| Formula | Case | Theory | Remark | Maximum restoring force on the F atom [eV/Å] | Outward normal displacement of F at peak force [Å] | Emission angle with respect to the normal at the moment the fluorine escapes the surface [deg] | Kinetic energy of F parallel to the surface at the moment of escape [eV] | Slab kinetic energy as the F atom clears the surface [eV] | Largest substrate-atom displacement u_max at the instant the emitted F gets clear [Å] |
|---|---|---|---|---|---|---|---|---|---|
| rearranged form of amorphous Al2O3 with F | recoil ejection of F from the surface, kick along the outward normal to the F atom, which has 1 F-Al bond to the surface and is outermost, 1.11 nm² cell at 0 K, one trajectory after a recoil of 8.471 eV | r²SCAN molecular dynamics | a learned potential made the glass | 4.13 | 0.54 | 24 | 0.21 | 0.28 | 0.45 |